Calculated properties

r2SCAN molecular dynamics gives one impact of a neutral 35 eV Ar atom on pristine copper (111) surface (incident along the normal, aimed at a point 0.1 Å from the highest Cu atom, on a line that passes 0.10 Å from Cu at the top and 1.36 Å from Cu 2.1 Å below the top, slab at 0 K, depths below the host's highest atom, negative above it) (remark: one trajectory, not a mean) a kinetic energy of the projectile at t = 38.2 fs of 3.32 eV, a kinetic energy of the projectile at t = 54.9 fs of 3.92 eV, a kinetic energy of the projectile at t = 69.2 fs of 4.04 eV, a kinetic energy of the projectile at t = 83.9 fs of 4.07 eV and a kinetic energy of the projectile at t = 98.6 fs of 4.07 eV. r²SCAN predicts that an O atom (bonded to 2 In and 1 Zn; 2.64 Å from the defect) at interstitial H (charge -1; as H on metal; nearest metals Zn at 1.8 Å, In at 1.9 Å, Zn at 3.0 Å, Zn at 3.1 Å and In at 3.2 Å) in In-Ga-Zn oxide (amorphous, 4:2:3 metal atomic ratio) (remark: such values missed their lab check; a learned potential made the glass; usually not the lowest form at this charge) has a ¹⁷O quadrupole coupling C_Q (eQV_zz/h) of 4.88 MHz and a quadrupole asymmetry parameter η of 0.44. r2SCAN+rVV10 predicts that ZrO2, polar orthorhombic phase (Pca21) ((101) film at +2% biaxial strain) has a cell volume normalised by the number of cation sites of 34.68 Å3, an average polar distortion amplitude per anion, measured from the fluorite positions of 0.264 Å and a mean in-plane stress (tensile positive) of 6.6 GPa. HSE06 on r2SCAN geometries gives an O atom (bonded to 2 In and 2 Ga; 2.82 Å from the defect) at interstitial H (charge -1; as a hydroxyl; nearest metals In at 2.6 Å, In at 2.7 Å, Ga at 2.8 Å, In at 2.8 Å and In at 3.0 Å) in InGaZnO4 quenched into the amorphous state at 270 K ps⁻¹ (remark: such values missed their lab check; a learned potential made the glass; metals trap two of the electrons, and in HSE06 such forms are almost never as stable as charge +1; includes a lasting rearrangement of the glass) a ¹⁷O quadrupole coupling C_Q (eQV_zz/h) of 4.84 MHz.